missing oxygen atom in amorphous In-Zn oxide with an In-to-Zn atomic ratio of 5:1, realization no. 7 of the 174-atom cell, electron chemical potential at the CBM, atomic reference ½O2 by DFT (r2SCAN) (remark: a learned potential made the glass; not checked against measurements; the highest saddle's energy is only estimated; corrected for the glass's own relaxation) -> formation energy of the most stable site plus percolation barrier for migration, charge +2 1.62 eV
elementary step SiH3Br* + * → SiH3* + Br* on TaSi2(10-12) with Si termination by rev-vdW-DF2 (remark: not checked against measurements) -> energy change of the surface reaction, each species adsorbed on its own -1.27 eV
non-crystalline TiO2 with 4.1 surface OH groups per square nanometer, reaction O-H* + MoCl5 → O-MoCl4* + HCl at a full inhibitor layer of butanethiol (bound by BuSH + OH* → C4H9S* + H2O; 2.7 per nm²), 1.46 nm² surface unit cell, gas-phase pressure of 10 Pa by transition-state theory on optB88-vdW//r²SCAN+rVV10 (remark: not checked against measurements; a lower path may exist; an unconfirmed saddle; one patch of a glass that a learned potential made; other bonds change too; with estimated vibrations) -> log10(net TOF / s⁻¹) at 250 °C, without competing reactions -1.7, log10(net TOF / s⁻¹) at 400 °C, without competing reactions -0.9, log10(net TOF / s⁻¹) at 550 °C, without competing reactions -1.0
a-InGaZnO4 (cooling rate 3 K/ps), O atom (bonded to 2 In and 2 Zn; 3.89 Å from the defect) at interstitial H (charge +1; as a hydroxyl; nearest metals Ga at 2.3 Å, In at 2.5 Å, In at 2.8 Å, In at 3.1 Å and Zn at 3.2 Å) by DFT (r2SCAN) (remark: not checked against measurements; a learned potential made the glass; without the cell's charged background, about 0.2 eV higher per unit of positive charge; with the core hole its sign may differ) -> initial-state contribution to the O 1s binding energy shift from the average over O atoms in the defect-free film -0.03 eV, initial-state chemical shift of the O 1s XPS binding energy from the same atom's defect-free value 0.17 eV
wurtzite AlN [P63mc], O on N's site, charge 0, spin 1/2, about Cs symmetry by PBEsol on HSE06 geometries (remark: this charge is never the stable one) -> sum of Al atomic spin populations 0.57 electrons, sum of N atomic spin populations 0.34 electrons, sum of O atomic spin populations 0.10 electrons
5-layer stack of MoS2 in AbA BcB CbC BaB AcA stacking, registry given bottom first, anions in caps by rev-vdW-DF2 with spin-orbit coupling (remark: not checked against measurements) -> valence band edge Ev at the zone centre relative to the vacuum above the top surface -5.619 eV, layer 1 character of the valence-band maximum (bottom layer = 1) 1 %, layer 2 character of the valence-band maximum (bottom layer = 1) 9 %, layer 3 character of the valence-band maximum (bottom layer = 1) 28 %, layer 4 character of the valence-band maximum (bottom layer = 1) 45 %, layer 5 character of the valence-band maximum (bottom layer = 1) 17 %
inward diffusion of H at the Si-terminated IrSi(011) surface, axes b < a < c, 1.3 H atoms/nm², from its most stable site up to 2.15 Å deep to that 2.15 to 4.3 Å deep by BEEF-vdW on rescaled rev-vdW-DF2 geometries (remark: not checked against measurements; a whole plane shifted sideways, so it may depend on the slab's size) -> overall activation energy (no ZPE) 0.34 eV
Si30C10O55H30 model of organosilicate glass (SiCOH) with a methyl-to-silicon ratio of 1:3, reaction Si-O + NH3 → Si-NH2 + H-O of one molecule with one Si-O bond, single typical site: bond length 1.61 Å, Si under attack with 4 O neighbors, departing O with 2 Si neighbors and a bond angle of 132° by r²SCAN+rVV10 (remark: this method missed its lab check on reaction energies; the glass is a bond-switching model) -> reaction Gibbs energy at 25 °C and 1 bar partial pressure of each gas 1.44 eV, reaction Gibbs energy at 400 °C and 1 bar partial pressure of each gas 2.06 eV, reaction Gibbs energy at 900 °C and 1 bar partial pressure of each gas 2.83 eV
CH2CHCH(CH2)O* → CH2CHCHCH2* + O* on Mo(110) by RPBE//rev-vdW-DF2 -> energy barrier for the surface reaction from the adsorbed initial state 0.09 eV
hexagonal titanium diboride [P6/mmm], Al at the B position by RPBE on r²SCAN geometries (remark: not checked against measurements; may not be converged with the cell's size) -> E_sol(Al), μ_Al = E_bulk(Al), μ_B = E_bulk(B) 4.52 eV
dicobalt hexacarbonyl tert-butylacetylene adsorbed on amorphous SiO2 with 4.1 OH per nm², coverage 0.69 per nm², intact by r²SCAN+rVV10 (remark: one small patch, and a learned potential made the glass; the surface is metastable, as it has a lower form) -> shortest nonbonded Co···H distance between adsorbate Co and surface H 2.90 Å, largest change in Co-C bond length on adsorption 0.033 Å
amorphous In-Ga-Zn-O (In:Ga:Zn = 4:1:1), O atom (bonded to 4 In; 3.07 Å from the defect) at an O vacancy holding one H (charge -1; as H on metal; the missing O was bonded to 1 In and 2 Ga; nearest metals Zn at 1.7 Å, In at 1.8 Å, In at 2.3 Å, In at 2.4 Å and Ga at 3.5 Å) by LAK on r²SCAN geometries (remark: such values missed their lab check; a learned potential made the glass; metals trap two of the electrons, and in HSE06 such forms are almost never as stable as charge +1) -> C_Q (e²qQ/h) of ¹⁷O -1.83 MHz
clean (111) surface of copper, MoCl5 adsorbed on a full inhibitor layer of acetic acid (bound by AcOH → C2H3O2* + ½ H2; 6.7 per nm²), cell footprint 1.48 nm² by rev-vdW-DF2//r²SCAN+rVV10 (remark: not checked against measurements; the adsorbed precursor is ionized, so this holds only at about one per cell) -> adsorption energy for molecular (undissociated) adsorption, negative if favorable -0.99 eV
amorphous In-Ga-Zn-O (In:Ga:Zn = 2:2:1), O atom (neighbours Ga at 1.88 Å (which has 4 O), In at 2.09 Å (5 O), In at 2.18 Å (6 O)), pristine, quenched model 1 by r²SCAN ΔSCF (remark: not checked against measurements; a learned potential made the glass) -> O 1s BE shift vs. mean O BE of the defect-free film 0.20 eV
amorphous In2O3 (a-In2O3), H atom (of a hydroxyl; nearest O at 0.978 and 2.04 Å; its O has In at 2.16 Å (which has 5 O), In at 2.43 Å (6 O), In at 2.44 Å (6 O)) at interstitial H (charge -1; as a hydroxyl; nearest metals In at 2.7 Å, In at 2.7 Å, In at 2.8 Å, In at 3.0 Å and In at 3.1 Å) by DFT (r2SCAN) (remark: such values missed their lab check, which had only other elements; a learned potential made the glass; it may ionize in a larger cell; metals trap two of the electrons, and in HSE06 such forms are almost never as stable as charge +1) -> C_Q(²H) 0.256 MHz, EFG asymmetry parameter η 0.05
splitting of a free, rearranged BHI2⁺ ion into neutral BI2 and a singly charged hydrogen cation by ωB97M-V//ωB97X-D3(BJ) (remark: not checked against measurements) -> E_diss at 0 K 8.39 eV
diamond cubic silicon [Fd-3m], defect pair of a Si interstitial and a substitutional Ge dopant, charge 0, Cs symmetry, atom: the defect's Si, with 4 Si and 1 Ge as neighbours by HSE06 at r²SCAN's lattice -> largest wavenumber from the one-atom partial Hessian (rest of the 64-site supercell frozen, one k-point) 381 cm⁻¹
1T-HfS2 monolayer, free-standing, with one top-side S point vacancy and one Ti atom by RPBE on r²SCAN+rVV10 geometries (remark: the same calculation in r2SCAN+rVV10 missed its lab check; may not be converged) -> saddle-point energy for passing through, measured from the free-atom limit -1.88 eV, ΔETS for passing through the sheet (ref. adatom on pristine sheet) 2.18 eV
hexagonal hafnium [P6_3/mmc], zirconium on a hafnium site at an I2-type (0001) stacking fault by DFT (r2SCAN) (remark: this method missed its lab check) -> Δγ per 1% of sites (dilute random solution estimate) -0.7 mJ/m²
beta-Si3N4 [P63/m], Cr on Si's site, net spin 2 μB at charge 0 and 3 μB at charge -1 by hybrid DFT (HSE06) -> configuration coordinate displacement ΔQ for the 0/-1 transition 1.20 amu^½ Å, largest shift in atomic position between the relaxed 0 and -1 charge states 0.13 Å
TiN(100) (clean surface), reaction [C6H6N]* + RuCp2 → C5H5* + [C6H6N]Ru(C5H5) (RuCp2 = bis(cyclopentadienyl)ruthenium) at a full inhibitor layer of aniline (bound by aniline → C6H6N* + ½ H2; 4.5 per nm²), 1.78 nm² surface unit cell, gas-phase pressure of 10 Pa by transition-state theory on optB88-vdW//r²SCAN+rVV10 (remark: not checked against measurements; from a constrained structure, not a true saddle; its electronic state is in doubt; with estimated vibrations) -> base-10 logarithm of the unimolecular rate constant from the adsorbed state in s⁻¹ at 250 °C -34.2
solid Zn(C4H11NO)(acac)2 (C4H11NO has SMILES CN(C)CCO), molecular crystal, space group P-1, Z = 2 in the primitive cell by rev-vdW-DF2 (remark: this method missed its lab check on differences between like compounds; this functional's sublimation energies depend on the pseudopotentials) -> electronic energy change on sublimation (no vibrational terms) 148.6 kJ/mol, subl. enthalpy (298 K, ΔE_static − 2RT approximation) 143.7 kJ/mol, negative of the intermolecular lattice energy 183.4 kJ/mol, molecular relaxation energy (gas-phase minimum minus isolated molecule at its crystal geometry) -34.8 kJ/mol
V_O near the SiO2/4H-SiC interface, polar (0001) and (000-1) faces, depth 4.0 Å in a-SiO2 from interface 1, on Si-face 4H-SiC (0001), site with 2 Si bonds by hybrid DFT (HSE06) (remark: one site in one model; one charge is only metastable; a nearby site is lower; a lower state of another sort isn't counted; this method missed its lab check) -> +2/+1 trap level above the valence band edge of 4H-SiC -0.19 eV, +2/+1 defect level measured down from the conduction-band bottom of 4H-SiC 3.33 eV, +2/+1 CTL referenced to the VBM of amorphous SiO2 2.14 eV, thermodynamic transition level (+2/+1), energy below the conduction band minimum of amorphous SiO2 5.33 eV, +2/0 trap level above the valence band edge of 4H-SiC -0.21 eV, +2/0 defect level measured down from the conduction-band bottom of 4H-SiC 3.35 eV
reaction Ru(EtCp)(dmpd)* → Ru(EtCp)* + dmpd* on Ru(0001) precovered with 0.6 (EtCp) per nm², 1.59 nm² cell, dmpd: 2,4-dimethylpentadienyl by RPBE//rev-vdW-DF2 (remark: only an estimate, as no saddle converged; the reactant is unbound in this method, so this means little) -> energy barrier for the surface reaction from the adsorbed initial state 1.25 eV